At the DFT (PBE) level, Cs2GeCl6(1 1 1) surface in Fm-3m, #225 (film 17.1 angstroms in thickness) shows an ionization potential of 6.49 eV.

According to DFT (PBEsol), a (11-20) surface slab of CoNiSi4 (parent-cubic {110} orientation, thickness of about 9 Å, with replacement of the outermost cobalt by ruthenium) has a density of states within about 0.2 eV of the Fermi level of 0.380 states/eV per atom.

At the DFT (PBEsol) level, alpha-quartz SiO2(0001) surface in P3_221, #154 (film 16.3 angstroms in thickness) shows a surface energy of 2.38 J/m2. Experimentally, SiO2 (quartz, P3121) has a mean surface energy of 0.78 J/m² (powder).

According to PET-MAD-S 1.6+D3(BJ) (machine-learned potential), Pb3Si2GeC6 in P31m, #157 has a volume of 14.4 Å³/atom.

At the DFT (PBEsol) level, neutral interstitial As in InGa4AlAs6 in P3m1, #156 (cell size N_atoms = 36) shows a computed gap between filled and empty levels of 0.000 eV.

According to GFN1-xTB (tight binding), a Sb-for-Ge substitution in Si3CGe2 in I-4m2, #119 (10% Sb-doped) has a density of states within about 0.4 eV of the Fermi level of 0.132 states/eV per atom.

At the DFT (PBE) level, ferrite (Fe) shows a density of states within about 0.4 eV of the Fermi level of 0.935 states/eV per atom, a spin polarisation near the Fermi level of 30.68 % and a largest spin moment on one atom of 2.201 μB. Experiment gives Fe (Im-3m) an ordered moment of 2.2 μB (for Fe, polarized neutron diffraction).

According to r2SCAN meta-GGA, fluorite-type NiSi2(1 1 1) surface (film 12.6 angstroms in thickness) (remark: doubtful: it includes the strain energy of another functional's geometry) has a surface energy of 1.13 J/m2.

At the PET-OMAD-S (machine-learned potential) level, D022 ZrAl3(1 0 0) surface (film 7.9 angstroms in thickness) shows a surface energy of 1.79 J/m2.

According to DFT-LDA, the (0001) surface of corundum-type In2O3 in R-3c (4.8 Å film) has a surface energy of 1.50 J/m2.

At the PW91 level, InGa2P2As in Imm2, #44 shows a hole mass (harmonic mean over directions) of 0.085 m_e.

According to DFT (PBEsol), Sb substituting for Si in Ge3Si3N8 in P-6 (1 in 6) has a substitution energy of 6.34 eV.